Within hybrid DFT (HSE06), N_O in monoclinic InGaZnO₄ (IGZO) (P2/m, no. 10) (Ga and Zn ordered in rows, charge 0, spin 1/2, on the O site with 2 Ga and 2 Zn at a mean 2.03 Å, about Cs symmetry, nucleus: In with 6 O at 2.14 to 2.22 Å, 3.22 Å from the atom with the most spin) (remark: the isotropic part lacks core polarization) is found to have an isotropic part of the ¹¹⁵In hyperfine interaction of -25.6 MHz and a b(¹¹⁵In) (A∥ = a + 2b) of -0.27 MHz. Fe_In in cubic indium oxide (charge 0, spin 5/2, on the In site with 6 O at a mean 2.19 Å, about C2 symmetry, nucleus: In with 6 O at 2.17 to 2.21 Å, 3.8 Å from the atom with the most spin, mean of 2 alike) was studied in hybrid DFT (HSE06) (remark: the isotropic part lacks core polarization), where its isotropic part of the ¹¹⁵In hyperfine interaction equals 3.04 MHz and its b(¹¹⁵In) (A∥ = a + 2b) equals 0.62 MHz.